DFT results

crystal	symmetry	method	volume [Å³ per atom]
Ir2 La1 P2 Sr1	P-3m1, no. 164	DFT (PBEsol)	21